{"formula": "amorphous InGaZnO4 of low density (5.24 g/cm³)", "case": "O atom (bonded to 2 In and 2 Zn at 1.95 to 2.24 Å), defect-free, quenched sample 6", "xc": "r²SCAN with semicore states", "remark": "such values missed their lab check; a learned potential made the glass", "oxygen-17 quadrupolar coupling C_Q [MHz]": 1.74}